Ge2CO6 (No. 5), (001) plane strained biaxially by +0.8%; PBEsol; d_max from C to its first coordination shell 1.398 Å; out-of-plane strain normal to (001) -0.635 %